DFT results

appearance of Cl⁺ from gaseous VCl4 under electron impact (co-products: VCl3 + 2 e⁻) by B2GP-PLYP-D3(BJ)//ωB97X-D3(BJ) (remark: not checked against measurements) → thermochemical threshold energy at 0 K 16.22 eV
α-quartz silica, complex formed by a germanium-for-silicon substitution and a germanium-for-silicon substitution, charge -1, spin 1/2, about C1 symmetry, nucleus: Ge with 4 O at 1.79 to 1.92 Å, part of the defect and with the most spin by HSE06 (remark: this charge is never the stable one; the isotropic part lacks core polarization) → principal ⁷³Ge hyperfine value (smallest in size) -613 MHz, principal ⁷³Ge hyperfine value (middle in size) -617 MHz, principal ⁷³Ge hyperfine value (largest in size) -650 MHz
molybdenum (Mo) (Im-3m), self-supporting film (orientation (110), thickness 1.12 nm), 5 atomic layers, with 7.1 H atoms/nm² adsorbed in an ordered layer on the top face, 300 K, current along [1-1-1] by PBEsol on rescaled r2SCAN geometries (remark: not checked against measurements) → ballistic conductance per width (Fermi level shifted by -0.2 eV) 16.3 G₀/nm, ballistic conductance per width (Fermi level shifted by -0.1 eV) 16.7 G₀/nm, ballistic conductance per width (Fermi level shifted by +0.1 eV) 19.4 G₀/nm, ballistic conductance per width (Fermi level shifted by +0.2 eV) 20.8 G₀/nm
HF2⁻ attack in aqueous solution that breaks the Si–Si bond of SiH-Si at a (111)-type corner of a ten-atom silicon cage passivated with hydrogen, 3 further explicit waters, etchant at 1 mol/L, associative path by LC-ωPBE-D3(BJ)/SMD//B3LYP-D4 (remark: this method missed its lab check) → Gibbs energy of the reactant complex relative to the separated reactants (25 °C) 29.3 kJ/mol, Gibbs energy of the first transition state relative to the separated reactants (Si-F forms and 2 H transfers, 25 °C) 81.0 kJ/mol, Gibbs energy of the intermediate relative to the separated reactants (adduct, 25 °C) 75.9 kJ/mol, Gibbs energy of the second transition state relative to the separated reactants (Si-Si breaks and H transfer, 25 °C) 138.2 kJ/mol, Gibbs energy of the product complex relative to the separated reactants (25 °C) -16.6 kJ/mol
gaseous FeCpMe(CO)⁻, doublet, anion of: carbonyl(cyclopentadienyl)(methyl)iron by r2SCAN-D4//ωB97X-D3(BJ) → electronic energy of the quartet relative to the doublet 0.71 eV
Al3Ni2 (P-3m1), carbon interstitial, most stable site, C next to 1 Ni and 4 Al by r2SCAN → vibrational energy ħω of C in the fixed host (lowest of three modes) 65 meV, vibrational energy ħω of C in the fixed host (middle of three modes) 68 meV, vibrational energy ħω of C in the fixed host (highest of three modes) 80 meV
indium phosphide (InP), silicon-for-indium substitution, charge +1, atom: P with 1 Si at 2.30 Å and 3 In at 2.62 to 2.63 Å, 2.3 Å from the defect by PBEsol ΔSCF on r2SCAN geometries (remark: such values missed their lab check, which had only other elements; one k-point can split like atoms by about 0.3 eV) → core-level P 2p binding-energy shift (relative to the perfect crystal) 0.62 eV
the gas-phase abstraction RhCl(PF3)2 + SiCl3 → Rh(PF3)2 + SiCl4 by ωB97X-D3(BJ) → Hirshfeld charge on the Rh in the first product 0.07 e, Si-Cl distance (new bond in the second product) 2.02 Å, Si-Cl Mayer bond order (new bond in the second product) 1.25, Hirshfeld charge on the Si in the second product 0.34 e
the gas-phase reaction Cr(CO)5(NCMe) → Cr(CO)5 + MeCN, NCMe: acetonitrile by ωB97M-V//PBE0-D3(BJ) (remark: this method missed its lab check) → bond dissociation enthalpy at 298 K 116.7 kJ/mol, Gibbs energy of reaction at 298 K and 1 bar 70 kJ/mol, Gibbs energy of reaction at 500 K and 1 bar 35 kJ/mol, Gibbs energy of reaction at 700 K and 1 bar 1 kJ/mol
amorphous Al2O3 surface with 7.2 F atoms per nm², reaction MoOCl4 → MoOCl3* + Cl*, 1.11 nm² cell by optB88-vdW//r2SCAN+rVV10 (remark: not checked against measurements; one patch of a glass that a learned potential made; the slab has a lower form) → reaction energy (from the separated reactants to the adsorbed products) -1.03 eV
a-InGaZnO4 (low density, 4.75 g/cc), metal with a share of the trapped electrons at an O vacancy holding one H (charge -1; with two electrons trapped on metals) by LAK ΔSCF on r2SCAN geometries (remark: not checked against measurements; a learned potential made the glass; without the cell's charged background, about 0.2 eV higher per unit of positive charge; some sites may ionize in a larger cell; most sites are probably less stable than at charge +1) → core-level Zn 2p binding-energy shift (relative to its element's mean in the defect-free film, mean over 4 sites where that is Zn) -0.23 eV, core-level Zn 2p binding-energy shift (relative to its element's mean in the defect-free film, lowest of 4 sites where that is Zn) -0.91 eV, core-level Zn 2p binding-energy shift (relative to its element's mean in the defect-free film, highest of 4 sites where that is Zn) 0.42 eV
monoclinic hafnium oxide, barium-for-hafnium substitution, net spin 1 μB at charge +1 and 0 μB at charge 0 by r2SCAN → mass-weighted displacement ΔQ between the charge states (+1/0) 2.70 amu^½ Å, largest displacement of an atom between the charge states (+1/0) 0.25 Å